DFT results

[LDA] (010)-oriented ordered Hg₀.₂Zn₀.₈S₀.₄Te₀.₆ surface (Cm, No. 8), 4.1 Å film: electron affinity χ = 3.16 eV
[GGA-PBEsol] (001)-oriented lithium oxide surface (P4₂/mnm, No. 136), 4.6 Å film: electron affinity χ = 2.13 eV
[r²SCAN] CeNbO4 (I41/a), (001) surface, 11.2 Å film: electron affinity χ = 3.25 eV
[HSE] (110)-oriented Li₂CaBr₄ surface (C2/m, No. 12), 8.1 Å film: electron affinity χ = 2.19 eV
[LDA] (010)-oriented Ba₂SbSnP surface (P2₁/m, No. 11), 4.6 Å film: electron affinity χ = 3.52 eV
[r2SCAN+D3(BJ)] InSnTe (R-3m, No. 166), nanosheet, 2 layers: electron affinity χ = 4.43 eV
[HSE06+D3] barium diselenite (C2/c, No. 15), nanosheet, 1 layer: electron affinity χ = 2.39 eV
[r²SCAN] Tl4InBr5 (I4/m), (110) surface, 14.6 Å film: electron affinity χ = 2.73 eV